DFT results

Calculations on Au7CdAg2 (C2/m) with WC (remark: doubtful: it includes the strain energy of another functional's geometry) yield an energy of mixing from Au7Ag3 and Au7Cd3 in the C2/m structure of -7.231 meV/atom.